Computed values

According to PW6B95-D3(BJ)//ωB97X-D3(BJ), the gas-phase ligand exchange Pt(CH3)3Cp + AlCl3 → Pt(CH3)2CpCl + Al(CH3)Cl2 (remark: not checked against measurements) has a ΔH_rxn at 298 K of 64.3 kJ/mol.
At the r2SCAN+rVV10 level, the band of the symmetric C-H stretch of CH3 bonded to Al and Rh (one mode per cell) at the reacting site after the step AlMe3 → AlMe2* + Me* on adsorbate-free Rh(111) (1.0 nm² cell) (remark: such values missed their lab check in r2SCAN+rVV10; the product may have lower forms) shows a band position (harmonic approximation) of 2943 1/cm, a fundamental frequency in the Morse oscillator model of 2811 1/cm and a harmonic band position after H → D exchange of 2111 1/cm.
According to r²SCAN, an O atom (bonded to 3 In; 3.72 Å from the defect) at an O vacancy with one H 3.4 Å away (charge -1; as H on metal; the missing O was bonded to 2 In, 1 Ga and 1 Zn; the metals nearest to the vacant site are In at 1.9 Å, In at 1.9 Å, In at 2.5 Å, Zn at 2.5 Å and Ga at 3.3 Å) in amorphous In-Ga-Zn oxide (In:Ga:Zn = 3:1:1) (remark: such values missed their lab check; a learned potential made the glass; metals trap two of the electrons, and in HSE06 such forms are almost never as stable as charge +1) has a C_Q (e²qQ/h) of ¹⁷O of 5.06 MHz and a η (EFG) of 0.28.
According to r²SCAN, strontium at the gallium position in ZnInGaO4 (R3m) has a shortest Sr–O bond length, q = +1 of 2.27 Å and an off-center distance of the Sr dopant, charge state +1 of 0.41 Å.
At the r²SCAN level, tungsten at the hafnium position in hafnon (HfSiO4) (remark: the spin is unsure) shows a local magnetic moment on the W atom in charge state -1, within its PAW sphere of 2.58 Bohr magnetons.
At the r2SCAN+rVV10 level, an F atom (bonded to Ge of the surface; F-surface Ge 1.77 Å) of reacted SF4 (split into F2S (on Ge) and 2 × F (on Ge)) on bare Ge(100), with buckled dimers (p(2×2)) (coverage 0.78 per nm²) (remark: other products may be lower) shows a height above the topmost non-hydrogen atom of the adsorbate-free surface of 1.1 Å.
According to CCSD(T)//ωB97X-D3(BJ), the gas-phase dissociative ionization e⁻ + SbMe2(NHtBu) → SbMe(NHtBu)⁺ + CH3 + 2 e⁻ (remark: not checked against measurements) has a thermochemical threshold at 0 K of 8.75 eV.
According to ωB97M-V//r2SCAN+rVV10, NO on NH2/H-terminated Si(100)-(2×1), one of each per dimer, with the NH2 groups all on one side of the dimer row (coverage 0.85 per nm², reacted: its N on 2 Si, inserted into a surface bond, and in the surface 1 Si-Si bond opened) (remark: not checked against measurements; other products may be lower) has a reactive adsorption energy from the gas (negative if exothermic) of -1.68 eV.
At the r²SCAN level, Mn diffusion along the Σ19 (331)[1-10] symmetric tilt grain boundary in fcc Cu (remark: this method missed its lab check) shows an energy of the segregated solute minus that at its most stable site in bulk Cu of -0.22 eV.
According to r2SCAN with half a core hole, an O atom (of a hydroxyl; neighbours In at 2.01 Å (which has 5 O), In at 2.16 Å (6 O), In at 2.49 Å (5 O); H at 1.043 Å; 1.04 Å from the defect) at interstitial H (charge +1; as a hydroxyl; nearest metals In at 2.5 Å, In at 2.6 Å, In at 2.6 Å, In at 2.7 Å and In at 3.2 Å) in amorphous In-Ga-Zn oxide (In:Ga:Zn = 10:1:1) (remark: such values missed their lab check; a learned potential made the glass) has an O K-edge onset energy relative to that of the same atom in the defect-free cell of 1.75 eV and a shift in the center of gravity of the O K-edge absorption relative to the same atom without the defect of 1.67 eV.
According to r²SCAN, S at the fcc Au Σ5 (210)[001] symmetric tilt GB (one solute atom per 0.76 nm²) (remark: this method missed its lab check) has an energy change on moving the solute from a substitutional site in bulk Au to the most stable segregation site of -0.66 eV.
At the LAK with a full core hole on r2SCAN geometries level, an O atom (neighbours Ga at 1.86 Å (which has 5 O), Zn at 1.93 Å (4 O), Zn at 1.95 Å (5 O); 3.22 Å from the defect) at an O vacancy (charge +2; the missing O was bonded to 1 Ga and 3 Zn; nearest metals Ga at 2.5 Å, Zn at 2.6 Å, Zn at 2.7 Å, Zn at 2.8 Å and Ga at 3.6 Å) in amorphous Ga-Zn mixed oxide with a molar Ga-to-Zn ratio of 1:1 (1 eV broadening, energy scale calibrated to ZnO's measured peak) (remark: not checked against measurements; a learned potential made the glass; includes a lasting rearrangement of the glass) shows a peak absorption cross section at the oxygen K edge (1st peak out of 3) of 1.10 Mb, a cross section at the 2nd of 3 maxima in the O K-edge NEXAFS of 0.90 Mb and a σ_peak (O K-edge XAS, peak 3 of 3) of 0.47 Mb.
According to a mean-field microkinetic model on rev-vdW-DF2 (worse than guessing on published processes), NiSi2 thermal ALD (Ni(Me-amd)2/purge/Si3H8/purge) on the Si-terminated (111) surface of NiSi2 (doses: 10 Pa for 2 s then 100 Pa for 10 s, with 5 s purges, Me-amd: N,N'-dimethylacetamidinate) (remark: this model missed its lab check; growth from the precursor alone may be false; the precursor already loosens a ligand as it lands; the model has no sink for the precursor's carbon, so any that stays limits growth; saturation is unsure, as dense layers rebuild the surface; the precursor may go on decomposing, so the real window may end far lower) has a lower limit of the ALD temperature window (scanned from 50 to 400 °C) of 150 °C.
At the r2SCAN+rVV10 level, Re interstitial inside the layer of free-standing monolayer 2H-WSe2 (remark: the same atoms are lower as another defect; its charges may be different centres; such values missed their lab check) shows a (2+/+) charge transition level above the VBM of -0.42 eV, a (2+/+) charge transition level below the CBM of 2.12 eV, a Fermi-level position of the +2/+1 charge-state transition, with the vacuum level as zero of -5.76 eV, a (+/0) charge transition level above the VBM of 0.53 eV, a (+/0) charge transition level below the CBM of 1.18 eV and a Fermi-level position of the +1/0 charge-state transition, with the vacuum level as zero of -4.82 eV.
At the PBEsol on HSE06 geometries level, a complex of scandium at the aluminum position and lithium at the aluminum position in AlN (charge 0, spin 1, about Cs symmetry, nucleus: Sc with 5 N at 2.02 to 2.88 Å, part of the defect, 4.42 Å from the atom with the most spin) (remark: transition-metal guests' couplings missed their lab check) shows an a_iso(⁴⁵Sc) of -0.15 MHz and an axial anisotropic part b of the scandium-45 hyperfine tensor (A∥ = a + 2b) of 3.96 MHz.
At the DD-PBE0 on HSE06 geometries level, a complex of zirconium at the lanthanum position and fluorine at the oxygen position in A-type La2O3 (charge +1, spin 1/2, on the O site with 6 La at a mean 2.73 Å, about C1 symmetry, nucleus: O with 1 Zr at 2.14 Å and 3 La at 2.31 to 2.37 Å, 2.14 Å from the atom with the most spin) (remark: the sign means little, as η is near 1) shows a ¹⁷O quadrupole coupling constant of 1.15 MHz.